Calculated properties

[HSE06 ΔSCF on r2SCAN+rVV10 geometries] β-Si₃N₄ (0001) facet functionalized with NH₂ at 6.0/nm² and NH at 6.0/nm², V atom (in Cl2OV; bonded to O and 2 Cl, and to N of the surface) of the adsorbed product of the step N-H* + VOCl3 → N-VOCl2* + HCl, at a coverage of 0.67/nm² (remark: not checked against measurements; the product may have lower forms; less sure, as electrons probably drifted into a level that the hole pulls down; less sure for a transition metal in a compound): V 2p3/2 XPS chemical shift with respect to V bound to O and 3 Cl in gas-phase VOCl₃ = -4.04 eV
[r2SCAN+rVV10] unsupported 2-cation-layer ZrO₂ (110) slab cleaved from the tetragonal P42/nmc phase, indices referred to a 3.6 × 3.6 × 5.2 Å cell, in-plane lattice parameters optimized, as-cut areas used, clean surfaces (remark: not checked against measurements; the film left that phase as it relaxed, and what it became depends on the search): mean surface M–(μ_2-O) bond distance = 1.96 Å, average Bader charge of 2-fold coordinated surface O = -1.22 e, mean surface M–(μ_4-O) bond distance = 2.23 Å, average Bader charge of 4-fold coordinated surface O = -1.38 e
[r2SCAN+rVV10] ZnF2(110), top Zn atom (originally bonded to 5 F) carrying 1 tfac (the surface has 1 F fewer; tfac = trifluoroacetylacetonate), 1.65 nm² cell: atoms-in-molecules (AIM) Bader charge of Zn = 1.53 e, combined Bader charge of the ligands = -0.70 e, outward shift of the Zn atom = 0.17 Å, d_min(Zn–surface) = 2.04 Å, number of remaining Zn–surface bonds = 5
[G0W0@ωB97X-D3(BJ)//ωB97X-D3(BJ)] gaseous InH3(NHMe2), name: (dimethylamine)trihydridoindium: IE of occupied level 1, numbered from the top with degenerate levels merged = 9.7 eV